Q: What does rev-vdW-DF2 give for a parallel bilayer of MoSe2 on WSe2 midway between AbA BcB and AbA CaC stacking (stacking written from the bottom layer up, anion sites capitalized, lattice mismatch fully accommodated by strain, field-effect doping with two symmetric gates, 300 K electronic temperature, no relaxation upon doping) (remark: not checked against measurements)?
A: The electronic free-energy difference ΔF from the AbA BcB configuration at 3×10¹³ holes/cm² is 18.27 meV per unit cell, the electronic free-energy difference ΔF from the AbA BcB configuration at 1×10¹³ holes/cm² is 17.79 meV per unit cell, the electronic free-energy difference ΔF from the AbA BcB configuration at 0.3×10¹³ holes/cm² is 17.56 meV per unit cell, the electronic free energy relative to AbA BcB stacking with no carriers is 17.46 meV per unit cell, the electronic free energy with respect to AbA BcB stacking under electron doping of 0.3×10¹³ cm⁻² is 17.41 meV per unit cell and the electronic free energy with respect to AbA BcB stacking under electron doping of 1×10¹³ cm⁻² is 17.29 meV per unit cell.